Calculated properties

compound & system & method & remark & thermodynamic energy threshold E$_{thr}$ at 0 K [eV] \\
\hline
gas-phase dissociative ionization e⁻ + guan → (CH3)2NCNCH(CH3)2 + NiPr⁺ (rearranged) + 2 e⁻ & parent molecule: the neutral radical of the N,N'-diisopropyl-2-dimethylamidoguanidinato ligand & B2GP-PLYP-D3(BJ)//ωB97X-D3(BJ) & not checked against measurements & 9.52 \\
electron-impact polar dissociation of Ru(OAc) gas to OAc⁻ + Ru⁺ & - & PBE0-D3(BJ)//ωB97X-D3(BJ) & not checked against measurements; an atom's spin-orbit lowering may be too small & 7.71 \\
gas-phase dissociative ionization e⁻ + RuCpCl → RuCl + Cp⁺ + 2 e⁻ & - & B2GP-PLYP-D3(BJ)//ωB97X-D3(BJ) & not checked against measurements & 12.95 \\
the gas-phase dissociative ionization e⁻ + Cu(OAc) → Cu⁺ + OAc + 2 e⁻ & - & ωB97M-V//ωB97X-D3(BJ) & not checked against measurements & 11.27 \\
gas-phase ion-pair formation e⁻ + MoCl(OEt) → MoCl⁻ + OEt⁺ (rearranged) + e⁻ & - & ωB97M-V//ωB97X-D3(BJ) & not checked against measurements; a ground state's spin is unsure & 8.66 \\
gas-phase ion-pair formation e⁻ + EtPO3H2 → PO(OH)2⁻ + C2H5⁺ + e⁻ & parent molecule: ethylphosphonic acid & B2GP-PLYP-D3(BJ)//ωB97X-D3(BJ) & not checked against measurements & 9.56 \\
the gas-phase dissociative electron attachment e⁻ + TiCp(OMe) → Ti(OMe)⁻ + Cp & - & r2SCAN-D4//ωB97X-D3(BJ) & not checked against measurements & 3.90 \\
the gas-phase dissociative electron attachment e⁻ + CrO2H2 → Cr(O)H2⁻ + O & - & ωB97M-V//ωB97X-D3(BJ) & not checked against measurements; unsure, as CCSD(T) disagrees; the double hybrid and the other functionals disagree & 2.31 \\
Mo(NH$_2$)$_2$⁻ + NH$_2$ channel of dissociative attachment to Mo(NH$_2$)$_3$ in the gas phase & - & CCSD(T)//ωB97X-D3(BJ) & not checked against measurements & 3.00 \\
fragmentation of a free SbI molecule into Sb⁺ + I⁻ by inelastic electron scattering & - & B2GP-PLYP-D3(BJ)//ωB97X-D3(BJ) & not checked against measurements; an atom's spin-orbit lowering may be too small & 7.79 \\
gas-phase dissociative electron attachment e⁻ + SeMe(SMe) → Se(SMe)⁻ + CH3 & - & PBE0-D3(BJ)//ωB97X-D3(BJ) & not checked against measurements & 0.52 \\
gas-phase dissociative ionization e⁻ + NbCl4(NHMe) → NbCl3(NHMe)⁺ + Cl + 2 e⁻ & - & B2GP-PLYP-D3(BJ)//ωB97X-D3(BJ) & not checked against measurements & 10.19 \\
the gas-phase dissociative electron attachment e⁻ + GaCl2(AsH3) → GaCl2⁻ + AsH3 & - & r2SCAN-D4//ωB97X-D3(BJ) & not checked against measurements & -2.55 \\
gas-phase negative ion formation via e⁻ + COS → CO + S⁻ & - & ωB97M-V//ωB97X-D3(BJ) & not checked against measurements & 1.07 \\
gas-phase EI fragmentation LuOCl + e⁻ → [LuO]⁺ + Cl + 2e⁻ & - & PBE0-D3(BJ)//ωB97X-D3(BJ) & not checked against measurements & 11.24 \\
dissociative attachment process e + IrOCl → O + IrCl⁻ in the gas phase & - & ωB97M-V//ωB97X-D3(BJ) & not checked against measurements; a ground state's spin is unsure & 3.18 \\
ionizing collision of an electron with a free SCl$_3$ molecule producing SCl$_2$ + Cl⁺ + 2e & - & ωB97M-V//ωB97X-D3(BJ) & not checked against measurements & 13.65 \\
gas-phase dissociative ionization e⁻ + RuMeF → RuMe⁺ + F + 2 e⁻ & - & PBE0-D3(BJ)//ωB97X-D3(BJ) & not checked against measurements; a ground state's spin is unsure & 11.95 \\
gas-phase dissociative ionization e⁻ + TiF4(SMe2) → TiF4⁺ + Me2S + 2 e⁻ & - & ωB97M-V//ωB97X-D3(BJ) & not checked against measurements & 14.90 \\
gas-phase negative ion formation via e⁻ + IrH$_3$ → IrH$_2$ + H⁻ & - & PBE0-D3(BJ)//ωB97X-D3(BJ) & not checked against measurements & 2.49 \\
electron-induced heterolytic cleavage ScCl$_3$(OH$_2$) → ScCl$_2$(OH$_2$)⁺ + Cl⁻ in the gas phase & - & ωB97M-V//ωB97X-D3(BJ) & not checked against measurements & 7.90 \\
gas-phase dissociative electron attachment e⁻ + SnH2Et → SnHEt + H⁻ & - & CCSD(T)//ωB97X-D3(BJ) & not checked against measurements & 1.28 \\
gas-phase ion-pair formation e⁻ + W(CO)5(CNMe) → W(CO)5⁺ + CNMe⁻ (as loosely held pieces) + e⁻ & CNMe: methyl isocyanide & B2GP-PLYP-D3(BJ)//ωB97X-D3(BJ) & not checked against measurements & 10.89 \\
the gas-phase dissociative ionization e⁻ + Ru(allyl)Cl(CO) → RuCl(CO)⁺ + allyl + 2 e⁻ & - & r2SCAN-D4//ωB97X-D3(BJ) & not checked against measurements & 11.84 \\